Calculated properties

With r²SCAN, we obtain for a Hf_La center (8-fold site) in La4CuO7 (C2/m) (dopant: Hf, 8.33%) a mean density of states in a window of roughly ±0.4 eV centred on EF of 0.095 states/eV per atom.
With WC, we obtain for hP12-WB2 (P63/mmc) a mean density of states in a window of roughly ±0.4 eV centred on EF of 0.273 states/eV per atom.
With BEEF-vdW, we obtain for a neutral Co_Cr center in CrCoB (Fmmm) (36-site supercell) a mean density of states in a window of roughly ±0.4 eV centred on EF of 0.927 states/eV per atom, a spin polarization near the Fermi level of -9.25 %, a net spin magnetic moment per cell of 11.55 μ_B and a maximum site-projected spin moment of 0.894 μ_B.
With LDA, we obtain for Ca2ZnGa3Al4 (P-4m2) (remark: doubtful) a mean density of states in a window of roughly ±0.4 eV centred on EF of 0.243 states/eV per atom.
With r²SCAN+rVV10, we obtain for CoSi (P21/c) a mean density of states in a window of roughly ±0.4 eV centred on EF of 0.207 states/eV per atom.
Calculations on Ru3Al2Si (P2/m) with TM yield a mean density of states in a window of roughly ±0.4 eV centred on EF of 0.561 states/eV per atom.
Calculations on a neutral Sc vacancy in Sc6Al2N (Fm-3m) (36-atom cell) with HLE17 yield a mean density of states in a window of roughly ±0.4 eV centred on EF of 0.895 states/eV per atom.
Calculations on Mg substituting for Ca in CaNiCu4 (P-6m2) (25% Mg) with PBEsol yield a mean density of states in a window of roughly ±0.4 eV centred on EF of 0.386 states/eV per atom.
With LDA, we obtain for a Sb_Sn center in CoSn2 (I4/mcm) (dopant: Sb, 25%) a mean density of states in a window of roughly ±0.4 eV centred on EF of 0.522 states/eV per atom.
Calculations on NiCuIn3 (P3m1) with PBEsol yield a mean density of states in a window of roughly ±0.4 eV centred on EF of 0.263 states/eV per atom.
Calculations on LaAg2Al2 (Cmme) with HISS yield a mean density of states in a window of roughly ±0.4 eV centred on EF of 0.457 states/eV per atom.
With HSE06, we obtain for H substituting for O in IrO2 (Pa-3) (3.12% H) a mean density of states in a window of roughly ±0.4 eV centred on EF of 0.495 states/eV per atom.
With PBEsol, we obtain for a neutral La_Pd center in La2Pd2In (P4/mbm) (30-site supercell) a mean density of states in a window of roughly ±0.4 eV centred on EF of 0.721 states/eV per atom.
With HSE06, we obtain for a neutral Y_i center in Y3Pd2 (P4/mbm) (30-site supercell) (remark: doubtful: a label or description may not fit the structure that was computed) a mean density of states in a window of roughly ±0.4 eV centred on EF of 0.726 states/eV per atom.
Calculations on CaHfSb2 (R-3m) with HSE06 yield a mean density of states in a window of roughly ±0.4 eV centred on EF of 0.159 states/eV per atom.
With vdW-DF-cx, we obtain for a neutral Mo_W center (site 3 of 3) in NbW6Mo (P4/mmm) (32-site supercell) a mean density of states in a window of roughly ±0.4 eV centred on EF of 0.442 states/eV per atom.
Calculations on a neutral V_S center in TlYbS2 (R-3m) (28-site supercell) with TM yield a mean density of states in a window of roughly ±0.4 eV centred on EF of 0.315 states/eV per atom.
With r²SCAN+SOC, we obtain for a Ti_Sc center in ScSnTe (P4/nmm) (site fraction 1/8) a mean density of states in a window of roughly ±0.4 eV centred on EF of 0.427 states/eV per atom.
Calculations on a neutral Ca_Y center (site 1 of 2) in Ca2Y3S6 (C2/m) (33-site supercell) with HSE06 yield a mean density of states in a window of roughly ±0.4 eV centred on EF of 0.177 states/eV per atom.
Calculations on an Al_Zn center in Zr5ZnSn3 (P63/mcm) (site fraction 1/4) with r²SCAN yield a mean density of states in a window of roughly ±0.4 eV centred on EF of 0.655 states/eV per atom.
With optB88-vdW, we obtain for a F_O center (site 1 of 2) in 6H-BaRuO3 (P63/mmc) (site fraction 1/18) a mean density of states in a window of roughly ±0.4 eV centred on EF of 0.657 states/eV per atom.
Calculations on La2Sb (Pnma) with LDA yield a mean density of states in a window of roughly ±0.4 eV centred on EF of 1.045 states/eV per atom.
With PBEsol, we obtain for a neutral V_Sr center (site 2 of 3) in Ba2Sr8Mg (P4/mmm) (33-site supercell) a mean density of states in a window of roughly ±0.4 eV centred on EF of 1.538 states/eV per atom.
With PBEsol, we obtain for a neutral V_Ti center in TiPtAl (P63/mmc) (36-site supercell) a mean density of states in a window of roughly ±0.4 eV centred on EF of 0.704 states/eV per atom.
With BEEF-vdW, we obtain for a neutral Pt vacancy in RhPt2B (Pmmn) (32-atom cell) a mean density of states in a window of roughly ±0.4 eV centred on EF of 0.697 states/eV per atom.
With r²SCAN+rVV10, we obtain for Cu2SnGeO6 (Pmm2) a mean density of states in a window of roughly ±0.4 eV centred on EF of 0.361 states/eV per atom.
Calculations on an Al_Si center (site 5 of 5) in TiW4Si10 (I4/mmm) (dopant: Al, 5%) with r²SCAN+SOC yield a mean density of states in a window of roughly ±0.4 eV centred on EF of 0.215 states/eV per atom.
With HSE06+D3(BJ), we obtain for TaSn2SSe5 (Cm) a mean density of states in a window of roughly ±0.4 eV centred on EF of 0.163 states/eV per atom.
Calculations on In2GaAs2Sb (C2/m) with vdW-DF2 yield a mean density of states in a window of roughly ±0.4 eV centred on EF of 0.497 states/eV per atom.
With r²SCAN, we obtain for RhPtGa4 (P4/mmm) (remark: doubtful) a mean density of states in a window of roughly ±0.4 eV centred on EF of 0.436 states/eV per atom.
With HISS, we obtain for SrYPt2P2 (P-3m1) a mean density of states in a window of roughly ±0.4 eV centred on EF of 0.183 states/eV per atom.
With LDA, we obtain for NiAs-type PtSn (P63/mmc) a mean density of states in a window of roughly ±0.4 eV centred on EF of 0.344 states/eV per atom.